| Formula | Case | Theory | Quadrupole coupling eQVzz/h of ²⁷Al [MHz] | Net spin on the atom (in its Voronoi cell) [electrons] |
|---|---|---|---|---|
| sapphire (alumina) | fluorine-vacancy pair (F_O–V_Al), charge 0, spin 1, about C1 symmetry, nucleus: Al with 6 O at 1.85 to 1.99 Å, 1.86 Å from the atom with the most spin | PBEsol on HSE06 geometries | -1.86 | -0.003 |